rhombohedral SbScSnTe4 (space group R3m) was studied in vdW-DF2, where its orientationally averaged effective hole mass (harmonic average) equals 0.241 m_e. cubic Ag8OS3 (space group F-43m) was studied in r²SCAN+D3(BJ)-ATM, where its orientationally averaged effective hole mass (harmonic average) equals 0.591 m_e and its highest Γ-point phonon frequency of the simulation cell equals 440.8 1/cm. A 2D sheet of monoclinic Mo2S3Se (space group P21/m) (1 layer thick) was studied in LDA, where its orientationally averaged effective hole mass (harmonic average) equals 0.615 m_e. Within PBE+D3(BJ), As2Se2S (space group C2/m) is found to have an orientationally averaged effective hole mass (harmonic average) of 0.204 m_e, a highest Γ-point phonon frequency of the simulation cell of 295.9 1/cm and an enthalpy of mixing ΔH_mix from the C2/m end members As2Se3 and As2S3 of 12.72 meV per atom. Within PBE, rhombohedral Pb5SeTe4 (space group R-3m) (remark: doubtful) is found to have an orientationally averaged effective hole mass (harmonic average) of 0.105 m_e. Within r²SCAN+rVV10, tetragonal In4N12ScY7 (space group I4/mmm) is found to have an orientationally averaged effective hole mass (harmonic average) of 0.361 m_e and an enthalpy of mixing ΔH_mix from the P4/mmm end members Sc2InN3 and Y2InN3 of 16.30 meV per atom. MgZn5O6 (space group P31m) was studied in PBE+D3(BJ), where its orientationally averaged effective hole mass (harmonic average) equals 0.564 m_e. monoclinic AsN5P2 (space group Cm) was studied in optB88-vdW, where its orientationally averaged effective hole mass (harmonic average) equals 1.171 m_e. Within LDA, a 2D sheet of rhombohedral CeO2S2Zr (space group R3m) (1 layer thick) (remark: doubtful) is found to have an orientationally averaged effective hole mass (harmonic average) of 0.664 m_e. Within r2SCAN, In3PAs2 (space group I-4m2) is found to have an orientationally averaged effective hole mass (harmonic average) of 0.071 m_e. Zn2PI (space group R3m) was studied in PBE+D3, where its orientationally averaged effective hole mass (harmonic average) equals 0.231 m_e. Within PBE, trigonal Ba2O9PbTi3 (space group P3m1) (remark: doubtful) is found to have an orientationally averaged effective hole mass (harmonic average) of 0.970 m_e. Within optB88-vdW, monoclinic Ge2Sb4Se3Te5 (space group Cm) is found to have an orientationally averaged effective hole mass (harmonic average) of 0.192 m_e. monoclinic Ga2SSe (space group C2/m) was studied in r²SCAN+D3(BJ), where its orientationally averaged effective hole mass (harmonic average) equals 0.385 m_e. Within LDA, Mg8SiGe3 (space group Pm-3m) (remark: doubtful: the gap is so narrow that the bands may be inverted) is found to have an orientationally averaged effective hole mass (harmonic average) of 0.179 m_e. trigonal CsF6TiTl (space group P3m1) was studied in WC (remark: doubtful), where its orientationally averaged effective hole mass (harmonic average) equals 2.584 m_e. Within PBE, rhombohedral PbSSnTe (space group R3m) (remark: doubtful: the gap is so narrow that the bands may be inverted) is found to have an orientationally averaged effective hole mass (harmonic average) of 0.174 m_e. A 2D sheet of monoclinic MoS2Se2W (space group Pm) (2-layer slab) was studied in r²SCAN+D3(BJ), where its orientationally averaged effective hole mass (harmonic average) equals 1.149 m_e. Within PBE+D3(BJ), a 2D sheet of beta-lead monoxide (space group Pbcm) (1 layer thick) is found to have an orientationally averaged effective hole mass (harmonic average) of 1.526 m_e. Within PBE, monoclinic CGeO6Si (space group P2) (remark: doubtful) is found to have an orientationally averaged effective hole mass (harmonic average) of 1.738 m_e. Within r²SCAN+D3(BJ), high quartz (silicon dioxide) (remark: doubtful) is found to have an orientationally averaged effective hole mass (harmonic average) of 2.767 m_e. Within PBE+D3(BJ), CdZn4S3Te2 (space group R3m) is found to have an orientationally averaged effective hole mass (harmonic average) of 0.226 m_e. triclinic Al4Ga2InO12Sc (space group P1) was studied in revPBE, where its orientationally averaged effective hole mass (harmonic average) equals 3.617 m_e. trigonal Al2AsGa3InN5 (space group P3) was studied in PBE, where its orientationally averaged effective hole mass (harmonic average) equals 0.696 m_e. Within PBE+D3(BJ), a 2D sheet of rhombohedral In2SeTe (space group R3m) (3-layer slab) is found to have an orientationally averaged effective hole mass (harmonic average) of 1.247 m_e. Within PBEsol, Zn6Te2SSe3 (space group C2) is found to have an orientationally averaged effective hole mass (harmonic average) of 0.227 m_e and an enthalpy of mixing ΔH_mix from the P-4m2 end members Zn2SSe and Zn2TeSe of 4.958 meV per atom. monoclinic Bi2BrI5 (space group Cm) was studied in PBEsol+D3(BJ), where its orientationally averaged effective hole mass (harmonic average) equals 1.188 m_e. monoclinic Hf3O8Zr (space group P21) was studied in LDA, where its orientationally averaged effective hole mass (harmonic average) equals 3.568 m_e. Within PBE+D3(BJ), hexagonal Al2Bi2Cl8Cu2S3 (space group P63/m) is found to have an orientationally averaged effective hole mass (harmonic average) of 0.462 m_e. Ge4SeS3 (space group R3m) was studied in rev-vdW-DF2, where its orientationally averaged effective hole mass (harmonic average) equals 0.214 m_e, its Hill shear modulus equals 25.93 GPa, its Hill-averaged Young's modulus equals 64.52 GPa, its elastic modulus C11 equals 99.61 GPa, its elastic modulus C12 equals 28.96 GPa and its elastic modulus C13 equals 28.72 GPa. tetragonal KO8RbTc2 (space group I-4) was studied in revPBE (remark: doubtful), where its orientationally averaged effective hole mass (harmonic average) equals 8.146 m_e. Within r2SCAN, rhombohedral ClHLi2 (space group R-3m) (remark: doubtful) is found to have an orientationally averaged effective hole mass (harmonic average) of 0.863 m_e.